Simulation summary

crystal  case  functional  remark  Hf 4f7/2 binding energy shift relative to the substrate peak [eV]
hydroxylated monoclinic HfO<sub>2</sub>(-111) surface (2.3 terminal OH/nm², 2.3 bridging OH/nm²)  surface Hf atom (bonded to 6 O, and to F of the adsorbate; 1.5 Å below the adsorbate-free surface's top heavy atom) beside reacted SiMe3F (split into C3H9Si (on O) and F (on Hf)), adsorbed at a surface density of 0.76 × 10¹⁴ per cm²  HSE06 ΔSCF on r²SCAN+rVV10 geometries  its lab check passed, but had no case like this; other products may be lower; less sure for a transition metal in a compound  0.13